Calculated properties

Te_Cd in zinc blende cadmium telluride (F4̄3m) (charge 0, atom: Te with 3 Cd at 2.76 Å, 2.8 Å from the defect) was studied in r²SCAN ΔSCF (remark: such values missed their lab check, which had only other elements), where its Te 3d binding energy shift with respect to the pristine bulk equals -0.60 eV, its initial-state component of the tellurium 3d XPS chemical shift, referenced to the defect-free host equals -0.64 eV and its core-hole screening component of the tellurium 3d XPS chemical shift vs. the defect-free crystal equals 0.04 eV.